Computed values

Compound; Symmetry; System; Method; Remark; Result
Rb2NaFeBr6; Fm-3m, No. 225; -; vdW-DF2; not the ground state; volume 33.6 Å³/atom
W2Fe3As; P6_3/mmc, No. 194; -; PET-OMat-S (machine-learned potential); -; volume 12.6 Å³/atom
B2 AgSc; Pm-3m, No. 221; biaxially strained by +1% in the (001) plane; r2SCAN; without LO-TO splitting; highest zone-center phonon frequency 164 cm-1
Sr10N4SeS3; P1, No. 1; -; TM; -; mean electron effective mass 0.28 m_e